Calculated properties

Formula	Space group	Case	Method	Remark	Result
Al2SbP	P-4m2	-	r²SCAN + SOC	The undoped crystal's own electrons and holes change the coefficient by 10 μV/K or more up to 10¹⁸ per cm³ at 900 K, and the second set's often at heavier doping and lower temperature too. Those values hang on the gap, and on giving electrons and holes the same relaxation time. r2SCAN usually makes a gap too narrow. HSE06 gives these bands a gap of 1.05 eV	undoped conductivity over relaxation time (600 K) 0.0016 ×10¹⁸ per Ω m s; undoped conductivity over relaxation time (900 K) 0.043 ×10¹⁸ per Ω m s
AgBiO2	P2_1/m	for T = 300 K	r²SCAN+rVV10	-	frequency below which heat is carried in 100 nm grains (50%) 44 cm-1; frequency below which heat is carried in 100 nm grains (90%) 215 cm-1